| Formula | Case | Theory | Remark | Result |
|---|---|---|---|---|
| In-Ga-Zn oxide (amorphous, 1:1:4 metal atomic ratio) | O atom (bonded to 4 Zn; 3.14 Å from the defect) at an O vacancy with one H 4.2 Å away (charge -1; as H on metal; the missing O was bonded to 4 Zn; the metals nearest to the vacant site are Zn at 1.5 Å, Zn at 1.7 Å, In at 2.1 Å, Zn at 2.7 Å and Zn at 3.3 Å) | LAK on r²SCAN geometries | such values missed their lab check; a learned potential made the glass; it may ionize in a larger cell; metals trap two of the electrons, and in HSE06 such forms are almost never as stable as charge +1 | ¹⁷O quadrupole coupling C_Q (eQV_zz/h) -2.12 MHz |
| In-Ga-Zn oxide (amorphous, 2:1:3 metal atomic ratio) | O atom (bonded to 2 In and 1 Zn; 3.33 Å from the defect) at interstitial H (charge -1; as a hydroxyl; nearest metals In at 2.5 Å, In at 2.5 Å, Zn at 2.9 Å, In at 2.9 Å and Zn at 3.0 Å) | HSE06 on r²SCAN geometries | such values missed their lab check; a learned potential made the glass; metals trap two of the electrons, and in HSE06 such forms are almost never as stable as charge +1; includes a lasting rearrangement of the glass | ¹⁷O quadrupole coupling C_Q (eQV_zz/h) 4.46 MHz |
| In-Ga-Zn oxide (amorphous, 3:2:1 metal atomic ratio) | O atom (bonded to 2 In and 1 Ga; 2.59 Å from the defect) at an O vacancy holding one H (charge +1; as H on metal; the missing O was bonded to 1 In, 2 Ga and 1 Zn; nearest metals Ga at 1.9 Å, In at 2.4 Å, Zn at 2.5 Å, Ga at 2.6 Å and Ga at 3.5 Å) | DFT-r2SCAN | such values missed their lab check; a learned potential made the glass; the sign means little, as η is near 1 | ¹⁷O quadrupole coupling C_Q (eQV_zz/h) 5.36 MHz; quadrupolar asymmetry 0.94 |
| amorphous In-Ga-Zn oxide (In:Ga:Zn = 2:3:1) | O atom (bonded to 2 Ga and 1 Zn; 2.82 Å from the defect) at an O vacancy (charge 0; the missing O was bonded to 1 In and 2 Ga; nearest metals Ga at 1.6 Å, In at 1.7 Å, Ga at 2.8 Å, Ga at 3.2 Å and Ga at 3.6 Å) | LAK on r²SCAN geometries | such values missed their lab check; a learned potential made the glass; includes a lasting rearrangement of the glass | ¹⁷O quadrupole coupling C_Q (eQV_zz/h) 4.41 MHz |
| amorphous In-Ga-Zn oxide (In:Ga:Zn = 1:1:2) | O atom (bonded to 1 Ga and 2 Zn; 3.16 Å from the defect) at an O vacancy (charge +2; the missing O was bonded to 1 In, 1 Ga and 1 Zn; nearest metals In at 2.2 Å, Ga at 2.3 Å, Zn at 2.4 Å, Zn at 3.2 Å and Zn at 3.3 Å) | DFT-r2SCAN | such values missed their lab check; a learned potential made the glass | ¹⁷O quadrupole coupling C_Q (eQV_zz/h) 5.75 MHz; quadrupolar asymmetry 0.58 |
| amorphous In-Zn oxide (In:Zn = 1:2) | O atom (bonded to 2 In and 1 Zn; 2.90 Å from the defect) at an O vacancy with one H 2.4 Å away (charge -1; as H on metal; the missing O was bonded to 2 In and 2 Zn; the metals nearest to the vacant site are In at 1.8 Å, Zn at 2.2 Å, In at 2.4 Å, Zn at 2.4 Å and Zn at 3.5 Å) | DFT-r2SCAN | such values missed their lab check; a learned potential made the glass; it may ionize in a larger cell; metals trap two of the electrons, and in HSE06 such forms are almost never as stable as charge +1 | ¹⁷O quadrupole coupling C_Q (eQV_zz/h) 6.37 MHz; quadrupolar asymmetry 0.18 |
| amorphous GaZnO_x (Ga/Zn = 1/2) | O atom (bonded to 2 Ga and 2 Zn; 3.63 Å from the defect) at an O vacancy holding one H (charge -1; as H on metal; the missing O was bonded to 1 Ga and 2 Zn; nearest metals Zn at 1.5 Å, Ga at 1.6 Å, Zn at 1.9 Å, Ga at 3.2 Å and Zn at 3.2 Å) | DFT-r2SCAN | such values missed their lab check; a learned potential made the glass; metals trap two of the electrons, and in HSE06 such forms are almost never as stable as charge +1; the sign means little, as η is near 1 | ¹⁷O quadrupole coupling C_Q (eQV_zz/h) -1.81 MHz; quadrupolar asymmetry 0.97 |
| amorphous InGaO_x (In/Ga = 2/1) | O atom (bonded to 3 In and 1 Ga; 3.70 Å from the defect) at interstitial H (charge -1; as a hydroxyl; nearest metals In at 2.6 Å, In at 2.6 Å, In at 2.6 Å, Ga at 2.8 Å and In at 2.9 Å) | HSE06 on r²SCAN geometries | such values missed their lab check; a learned potential made the glass; it may ionize in a larger cell; metals trap two of the electrons, and in HSE06 such forms are almost never as stable as charge +1 | ¹⁷O quadrupole coupling C_Q (eQV_zz/h) 2.97 MHz |
| amorphous InZnO_x (In/Zn = 1/3) | O atom (bonded to 1 In and 2 Zn; to 1 In and 3 Zn without the defect; 2.95 Å from the defect) at an O vacancy with one H 3.5 Å away (charge -1; as H on metal; the missing O was bonded to 1 In and 3 Zn; the metals nearest to the vacant site are Zn at 1.5 Å, Zn at 2.0 Å, Zn at 2.1 Å, In at 2.1 Å and In at 3.5 Å) | LAK on r²SCAN geometries | such values missed their lab check; a learned potential made the glass; it may ionize in a larger cell; metals trap two of the electrons, and in HSE06 such forms are almost never as stable as charge +1 | ¹⁷O quadrupole coupling C_Q (eQV_zz/h) -2.86 MHz |
| amorphous Ga2O3 | O atom (bonded to 3 Ga; 2.65 Å from the defect) (the higher in coupling of 2 such) at an O vacancy holding one H (charge +1; as H on metal; the missing O was bonded to 3 Ga; nearest metals Ga at 1.9 Å, Ga at 1.9 Å, Ga at 2.2 Å, Ga at 3.2 Å and Ga at 3.4 Å) | LAK on r²SCAN geometries | such values missed their lab check; a learned potential made the glass | ¹⁷O quadrupole coupling C_Q (eQV_zz/h) 6.91 MHz |
| amorphous InZnO_x (In/Zn = 5/1) | O atom (bonded to 3 In; 3.00 Å from the defect) at an O vacancy (charge +2; the missing O was bonded to 4 In; nearest metals In at 2.4 Å, In at 2.4 Å, In at 2.6 Å, In at 2.7 Å and In at 3.6 Å) | HSE06 on r²SCAN geometries | such values missed their lab check; a learned potential made the glass | ¹⁷O quadrupole coupling C_Q (eQV_zz/h) 4.40 MHz |
| amorphous Ga-Zn oxide (Ga:Zn = 2:1) | O atom (bonded to 2 Ga and 1 Zn; 3.19 Å from the defect) at interstitial H (charge +1; as a hydroxyl; nearest metals Ga at 2.3 Å, Ga at 2.5 Å, Ga at 2.5 Å, Ga at 2.7 Å and Zn at 2.8 Å) | DFT-r2SCAN | such values missed their lab check; a learned potential made the glass; includes a lasting rearrangement of the glass | ¹⁷O quadrupole coupling C_Q (eQV_zz/h) 4.04 MHz; quadrupolar asymmetry 0.59 |